Calculated properties

DFT (r2SCAN) predicts that the 3d core orbital of rhodium in NbRh in P4/mmm (reference: rhodium, in space group 225) has an EB referred to the Fermi level of 307.15 eV, a core-level shift of -0.05 eV, a core-level shift excluding final-state screening of -0.29 eV and a final-state contribution to the core-level shift of 0.24 eV.
DFT (r2SCAN) gives RbCrSe2 in R3m (at 600 K) an upper cut-off frequency enclosing 50% of the integrated spectral thermal conductivity κ(ω) of 60 1/cm and an upper cut-off frequency enclosing 90% of the integrated spectral thermal conductivity κ(ω) of 130 1/cm.
r2SCAN and r2SCAN+rVV10 gives ordered MgTe₀.₅Se₀.₅ in Cm a highest longitudinal-optic (LO) polar mode frequency of 322 1/cm.
r2SCAN + spin-orbit coupling gives Zr₃Pd₄Bi₂Sb₂ in I4̄2m (remark: The undoped crystal's own electrons and holes change the coefficient by 10 μV/K or more up to 10¹⁸ per cm³ at 600 K and up to 10¹⁹ at 900 K, and the second set's often at heavier doping and lower temperature too. Those values, of which some even have their sign reversed, hang on the gap, and on giving electrons and holes the same relaxation time. HSE06 gives these bands a gap of 0.58 eV) an intrinsic a-axis thermopower at 300 K of -117 uV/K, an intrinsic a-axis thermopower at 600 K of 21 uV/K, an intrinsic a-axis thermopower at 900 K of 23 uV/K, an intrinsic c-axis thermopower at 300 K of -812 uV/K, an intrinsic c-axis thermopower at 600 K of -499 uV/K and an intrinsic c-axis thermopower at 900 K of -340 uV/K.